DFT results

We ran GFN1-xTB (tight binding) on GeSi7 [R3] and found that its DOS within ~0.2 eV of EF is 0.118 states/eV per atom.